Calculated properties

Formula  Symmetry  Case  Theory  Surface energy σ [J/m^2]
MgHgSe2  R3m  (11-20) facet, 8.6 Å slab  DFT-PBEsol  0.33
TaW3Mo  Fmm2  (010) facet, 4.5 Å slab  DFT-r2SCAN  3.17